Calculated properties

r2SCAN predicts that the (Nᵢ + Ti_Hf) complex in monoclinic hafnia (total spin moment of 0 μB in the +1 charge state and 1 μB in the 0 charge state, with a metastable structure in the 0 charge state) (remark: one charge is never the lowest (negative U); such energies were too low in their lab check) has a photon energy of vertical emission on electron capture at charge +1, if radiative of 0.64 eV and a Franck-Condon photoionization energy for electron release from charge 0 of 2.33 eV.